DFT results

| crystal | case | functional | remark | reaction energy from the separated reactants to the product [eV] |
|---|---|---|---|---|
| hydrogen-terminated diamond(111), one H atom per top C | etch step (*C)2CH2 + H(g) → (*C)CH3 + *C• (H• breaking the C-C back bond; once the site has reacted with 1 H2), 0.88 nm² cell | RPBE//r²SCAN+rVV10 | not checked against measurements; its electronic state is in doubt | -1.28 |